Computed values

formula & symmetry & system & theory & mean density of states in a window of roughly ±0.2 eV centred on EF [states/eV per atom] & average Fermi velocity [10⁵ m/s] \\
\hline
AuCu₂ & I4/mmm & -0.5% uniaxial deformation along [110] & WC & 0.303 & 10.29 \\